According to DFT (r2SCAN), the XPS Si 2p signal of rhombohedral Li2BaMg2Si2 in R-3m (reference: silicon, in space group 227) has a binding energy from the Fermi level of 97.90 eV, a binding energy shift of -0.89 eV, an initial state part of the shift of -0.66 eV and a screening part of the shift of -0.23 eV.
According to hybrid DFT (HSE06), the XPS Pb 4f7/2 signal of tetragonal PbSe2 in I4/mcm (remark: The crystal has few states at the Fermi level, so the lifted electron may raise that level in the supercell, and the energy with it. In r2SCAN such crystals' lines lay up to 0.8 eV above those with the electron taken out) has a binding energy from the Fermi level of 136.75 eV.